Calculated properties

When B₂BaMgS₆Sr (Cm) is calculated with r2SCAN+D3(BJ) (remark: doubtful), the orientationally averaged effective hole mass (harmonic average) is 0.708 m0.
We ran r2SCAN on Ga₂MgSe₄ (I4̄) and found that its orientationally averaged effective hole mass (harmonic average) is 0.942 m0, its VRH shear modulus G is 21.15 GPa, its modulus of elasticity (Hill average) is 53.51 GPa, its c11 is 55.22 GPa, its c12 is 23.80 GPa and its c13 is 32.37 GPa.